Al2 As1 B1 P2 (P3m1)
functional: r2SCAN-L
CBM effective mass: 0.18 m_0